Computed values

Calculations on a (001)-oriented film of PbS (t ≈ 15 Å, outermost Pb atoms replaced with Sn) with DFT (LDA) yield an IP of 4.73 eV.
Calculations on Hf_{Ti} in O3-TiNaO2 (14.3% Hf-doped) with DFT-PBE yield an electronic density of states near the Fermi level (within about 0.4 eV) of 0.434 states/eV per atom.
Calculations on Co3W (Pmmm, no. 47) with DFT-PBEsol yield a total magnetic moment per atom of 0.53 Bohr magnetons per atom.
With DFT-PBEsol, we obtain for Sn2Ge3 (C2/m, no. 12) a calculated band gap of 0.00 eV.